Within r²SCAN+D3(BJ), carbon disulfide in Cmce, #64 (remark: doubtful) is found to have a mean electron mass of 1.52 m_e.
Within HISS+SOC, C4H4GaI3N2 in P-1 is found to have a calculated smallest direct gap of 3.566 eV.
Ga2AlB2As5 in Cm was studied in DFT (r2SCAN), where its mean electron mass equals 0.33 m_e.
Co8MoWNb2 in P3m1, #156 was studied in DFT (r2SCAN) (remark: doubtful: a missing or small moment may come from starting with too little spin, or none), where its elastic constant C33 equals 464.5 GPa and its elastic constant C44 equals 92.44 GPa.
Within DFT (r2SCAN), AlCuW in Imma, #74 is found to have an energy of formation of -0.12 eV/atom.
Within hybrid DFT (HSE06), Hf3Sr4O10 in I4/mmm, #139 is found to have a calculated band gap of 5.24 eV.
Zn3MnTe2Se2 in Cmm2, #35 (constrained to the MnNi3Te2Se2 lattice) was studied in DFT-PBEsol, where its mean distance to the nearest neighbour equals 2.430 Å and its mean distance from the Zn site to its 6 nearest neighbours equals 2.539 Å.
Within hybrid DFT (HSE06), Cu2HgSiS2TeSe in P1 (-4.5% biaxial strain in the (001) plane, other dimensions held) is found to have a mean distance to the nearest neighbour of 2.257 Å, a shortest distance from Te to its first shell of neighbours of 2.454 Å and a longest distance from Te to its first shell of neighbours of 2.676 Å.
Within rSCAN, CrRuP in Pnma (at 7.5 GPa) is found to have a largest spin moment on one atom of 3.111 μB and a median energy of the optical transitions of 2.027 eV.
Within rev-vdW-DF2, V3Co in P63/mmc is found to have a density of states within about 0.2 eV of the Fermi level of 1.389 states/eV per atom.
Within DFT (r2SCAN), InLaCa2S4 in P2/m, #10 (under biaxial strain of -1.2% in the (001) plane) is found to have a longest distance from In to its first shell of neighbours of 3.080 Å and a strain normal to the (001) plane of 1.149 %.
Within BLYP, Co2MnTa in P4/mmm, #123 (spin spiral with a rotation angle of 120°) (remark: doubtful) is found to have a largest spin moment on one atom of 1.574 μB.
C10H14FeN4O12 in P-1, #2 (at 8 gigapascals) was studied in B1WC, where its calculated band gap equals 1.42 eV.
Within r²SCAN+D3(BJ), SnAl2ZnN4 in Cm, #8 is found to have a volume of 11.7 Å³/atom.
Within MS-PBEl, OsMnCsO6 in P-31m, #162 is found to have a density of states within about 0.4 eV of the Fermi level of 0.378 states/eV per atom, a spin polarisation near the Fermi level of 27.80 % and a largest spin moment on one atom of 2.056 μB.
HfHgN2 in P3m1, #156 was studied in DFT-PBEsol (remark: without LO-TO splitting), where its top optical phonon equals 659 cm-1.